First-principles data

Compound; Symmetry; System; Functional; Result
AuBiF4; I41/amd; -; HSE12s; "calculated smallest valence-to-conduction band gap at the same k-point 3.989 eV; harmonic mean of the directional hole effective masses 6.228 m0; elastic constant C11 103.0 GPa; elastic constant C12 72.02 GPa; elastic constant C13 62.71 GPa; elastic constant C33 132.3 GPa"
LiO2Cl; Cmcm; at 1 GPa; GW (G0W0 from HSE06); calculated smallest valence-to-conduction band gap at the same k-point 7.730 eV